Computed values

rhombohedral ordered SnS0.6Se0.4 in R-3m, rhombohedral by AM05 (remark: doubtful: it includes the strain energy of another functional's geometry) → heat of formation -0.39 eV per atom
hexagonal KAlGe in P-6m2, hexagonal by HSE06 (remark: doubtful: it includes the strain energy of another functional's geometry) → heat of formation -0.17 eV per atom
InAl4P3As2 in R3m by PBEsol → transverse wave speed cT in a polycrystalline solid 3.390 km/s, Debye temperature from elastic wave velocities 399.2 K
B4NAs3 in Pmm2 by r2SCAN (remark: without LO-TO splitting) → highest phonon wavenumber at q = 0 (without LO–TO splitting) 871 cm-1
trigonal Ga5AlPN5 in P3m1, trigonal by PET-OMat-S (machine-learned potential) → min. optical phonon freq. at Γ (imag. as negative) 62.98 cm-1
Ti2InC in P63/mmc by rMS-RPBEl → mean density of states in a window of roughly ±0.2 eV centred on EF 0.298 states/eV per atom
rhombohedral ordered In0.8Ga0.2P0.4Sb0.6 in R3m, rhombohedral by r2SCAN+rVV10 → heat of formation -0.22 eV per atom
monoclinic RbNaCdO2 in C2/m, monoclinic by PBEsol → transverse wave speed cT in a polycrystalline solid 2.065 km/s, Debye temperature from elastic wave velocities 262.4 K
monoclinic AlGa2BSb3As in Pm, monoclinic by SevenNet-l3i5 (machine-learned potential) → heat of formation 0.02 eV per atom
monoclinic Pb2HgSnSe4 in P2/m, monoclinic by r2SCAN+rVV10 → heat of formation -0.46 eV per atom
monoclinic ordered Hf0.5Zr0.5SeTe in Cm, monoclinic, (100)-plane biaxial strain: -1.5% by rVV10 → mean density of states in a window of roughly ±0.2 eV centred on EF 0.237 states/eV per atom, ΔE vs. the undeformed cell 4.010 meV atom⁻¹, average of the two in-plane principal stresses (tension taken as positive) -1.509 GPa
triclinic SrHfSe3 in P-1, triclinic, lattice parameters set to BaHfSe3 values by PET-MAD-S 1.6 (machine-learned potential) (remark: without LO-TO splitting) → highest phonon wavenumber at q = 0 (without LO–TO splitting) 215 cm-1